Computed values

According to PBEsol + non-self-consistent spin-orbit coupling on rescaled r²SCAN geometries, OsAl [Pm-3m] has a bulk density of states at the Fermi level of 0.630 states/(eV atom).